First-principles data

Compound	Symmetry	Case	Method	Calculated bandgap [eV]
Zn$_2$HgMgTeSe$_3$	Cm	-	GLLB-SC	1.74
Ba3SiSe	Imma	-	HSE06	0.57
SbS	P-3m1	-	PBEsol+D3(BJ)	0.00
Co$_6$ZrP$_4$	P$\bar{6}$m2	ε$_{biax}$ = +1.2% in the (10$\bar{1}$0) plane	PBEsol+DMFT	0.00
Ti2Cu3	Cmcm	+1.5% shear strain between [001] and [100]	r2SCAN	0.00
MnMgSe$_2$	P$\bar{4}$m2	-	HSE12	2.90
Mn$_2$LaSi$_2$N	Cmmm	-	HSE06	0.00
BiIn$_2$Ni$_3$	P6/mmm	ε$_{biax}$ = +2.25% in the (0001) plane	HSE03	0.00